Simulation summary

We ran rev-vdW-DF2 on the band of the C-H stretch of CH bonded to two C and O (3 modes per cell) at the reacting site after the step O-H* + Hf(OiPr)4 → O-Hf(OiPr)3* + iPrOH on Q³ α-cristobalite SiO₂(101) surface (4.9 SiOH nm⁻²) (1.6 nm² surface cell) (remark: such values missed their lab check in r2SCAN+rVV10; the product may have lower forms) and found that its intensity-weighted band center in the harmonic approximation is 2890 cm^-1.